First-principles data

GaIn2SbAs2 (P3m1) by HSEsol -> calculated gap between the highest occupied and lowest unoccupied levels 0.102 eV
NbSbO5 (Cc) by PBE0 -> calculated energy gap 4.37 eV
GaAlSc3N5 (Imm2) by PET-OMat-S (machine-learned potential) -> volume 10.6 Å3/atom
TiS2 (P-3m1), neutral H interstitial, 27-atom simulation cell, S-rich chemical potentials by PBE+D3(BJ) -> energy of formation 0.25 eV
SnSiGe2O8 (P-1) by r2SCAN (remark: doubtful: it includes the strain energy of another functional's geometry) -> alloy formation enthalpy from the P21/c parent compounds SnGeO4 and SiGeO4 -15.30 meV/atom
LaCsSi4 (C222_1) by LDA -> volume 23.5 Å3/atom
In4PAs2Sb (P3m1), neutral vacancy on the In sublattice (next to 3 As and 1 Sb), 32-atom supercell by PBE -> calculated gap between the highest occupied and lowest unoccupied levels 0.000 eV
BaSr2Nb3O9 (P-3m1) by MACE-MPA-0 (machine-learned potential) -> GH 73.60 GPa, Hill Young's modulus EH 192.3 GPa, maximum phonon frequency at Γ (simulation cell) 603.9 cm-1, alloy formation enthalpy from the Pm-3m parent compounds SrNbO3 and BaNbO3 2.297 meV/atom, isotropic Poisson ratio (VRH) 0.306, longitudinal acoustic velocity (polycrystalline average) 6.686 km/s
Ti3ZrSi8 (Amm2), As substitutional on Si (next to 2 Si, 4 Ti and 2 Zr), 1/24 substitution by r2SCAN+SOC (remark: doubtful: it includes the strain energy of another functional's geometry) -> substitution energy E_sub 0.30 eV
BiAgS2 (R-3m), (11-20) face, 8.0 Å thick film by PBEsol -> ionization potential 4.70 eV
AlBN2 (Cm), (010) face, 6.7 Å thick film by HSE06@PBE -> E_vac − E_CBM 2.38 eV
PbCdSe2 (Pmn21), (100) surface, 8.1 Å film by PBEsol -> ionization potential 5.21 eV
W2VN3 (Amm2), (010) face, 7.1 Å thick film by PBE -> E_vac − EF 4.46 eV
ZnO (F-43m), neutral vacancy on the O sublattice, 32-atom simulation cell, Zn-rich chemical potentials by SevenNet-l3i5+D3(BJ) (machine-learned potential) -> energy of formation 1.16 eV
B1 ScN, (001) face, 8.9 Å thick film by LDA (remark: doubtful: it includes the strain energy of another functional's geometry) -> surface energy per unit area 1.62 J/m^2
Ga3SeS2, freestanding sheet by HSE06@PBE -> calculated energy gap 2.98 eV